Computed values

| crystal | system | method | remark | result |
|---|---|---|---|---|
| tungsten on the indium site with added hydrogen near the interface of a-Al₂O₃ on a-In₃GaZn₂O₈ | distance from interface 1 into the amorphous In₃GaZn₂O₈: 6.5 Å | HISS | one site in one model; not checked against measurements | detachment energy of hydrogen as a free atom, with the charge state staying at +3 2.93 eV; binding energy of H relative to a free H atom (positive if bound), Fermi level at the VBM of amorphous In₃GaZn₂O₈ 5.12 eV; binding energy of H relative to a free H atom (positive if bound), Fermi level at midgap of amorphous In₃GaZn₂O₈ 3.53 eV; detachment energy of hydrogen as a free atom when the Fermi level lies at the conduction band edge of amorphous In₃GaZn₂O₈ 2.23 eV |
| aluminum on the indium site with added hydrogen near the interface of a-HfO₂ on a-In₃GaZn₂O₈ | distance from interface 1 into the amorphous In₃GaZn₂O₈: 1.5 Å | DFT-r2SCAN | one site in one model; not checked against measurements | detachment energy of hydrogen as a free atom, with the charge state staying at 0 0.02 eV |